| Compound | Space group | System | Method | Remark | Result |
|---|---|---|---|---|---|
| ordered Mg2.5Cd2.5Y | Pmmm, no. 47 | (1+1) SL | hybrid DFT (HSE06) | - | density of states within about 0.4 eV of the Fermi level 0.404 states/eV per atom |
| CaCoSn | P4/nmm, no. 129 | - | MACE-MPA-0 (machine-learned potential) | - | formation energy -0.33 eV per atom |
| TaCo2 | Fd-3m, no. 227 | - | MS-B86bl | - | net magnetic moment 0.24 μB per atom |
| Ba2NiPtRu2Ge4 | P-4m2, no. 115 | (1+1) SL | SevenNet-0 (machine-learned potential) | - | bulk modulus 59 GPa |
| K2AgF5 | P4/mmm | - | PET-MAD-S 1.6 (machine-learned potential) | - | elastic constant C44 0.56 GPa; highest zone-centre vibration of the computed cell 548.6 cm⁻¹; Poisson's ratio (Hill average) 0.414 |
| Hf2Zr2CN2 | P2, no. 3 | (2+2) SL | DFT (r2SCAN) | - | density 9.929 g/cm³; mean distance to the nearest neighbour 2.239 Å; lattice constant a 5.643 Å; lattice constant b 6.480 Å; lattice constant c 5.644 Å; β of the conventional cell 110.1 ° |
| Mg2CoCd3 | R-3m, no. 166 | - | DFT (r2SCAN) | doubtful | formation energy 0.08 eV per atom |
| MnCoFe6Pd2Ni2 | Pm, no. 6 | (1+1) SL | PET-OMat-S (machine-learned potential) | - | shear modulus (Hill average) 70.65 GPa; Young's modulus (Hill average) 179.3 GPa; Poisson's ratio (Hill average) 0.269; longitudinal speed of sound in a polycrystal 5.016 km/s; transverse speed of sound in a polycrystal 2.819 km/s; elastic Debye temperature 406.5 K |
| cubic barium lead oxide | Pm-3m, no. 221 | - | RPA@r2SCAN | - | formation energy -1.90 eV per atom |
| Hf2CrZn | P4/mmm, no. 123 | - | hybrid DFT (HSE06) | - | calculated band gap 0.00 eV |
| cobalt monosilicide | C2/m, no. 12 | - | DFT-PBEsol | - | volume 11.5 Å³ per atom |
| ZnHg2TeSe2 | Cmc21 | - | DFT (r2SCAN) | - | volume 29.1 Å³ per atom |